First-principles data

With DFT-r2SCAN, we obtain for B occupying a Si site at the coincidence-site-lattice Σ5 (210)[001] symmetric tilt boundary in fluorite NiSi2 (most stable site, one solute atom per 1.30 nm²) a shortest B-Si distance from the solute of 2.00 Å, a shortest B-Ni distance from the solute of 2.25 Å, a Bader charge of the B solute of -1.83 e and a Voronoi volume of the B solute of 12.3 Å³.
Calculations on the reaction MoOCl4 → MoOCl3* + Cl* at a full inhibitor layer of acetylacetone (enol) (bound by Hacac → C5H7O2* + ½ H2; 3.4 per nm²) on clean (100)-oriented TiN surface (1.78 nm² cell) with r2SCAN+rVV10 (remark: not checked against measurements; a product has no bond to the surface, and might desorb; its electronic state is in doubt) yield a reaction energy (from the separated reactants to the adsorbed products) of -2.29 eV.